According to B3LYP, FeGdO3 perovskite has an elastic stiffness coefficient c33 of 296 GPa, an elastic stiffness coefficient c44 of 88.4 GPa and an elastic stiffness coefficient c66 of 112 GPa.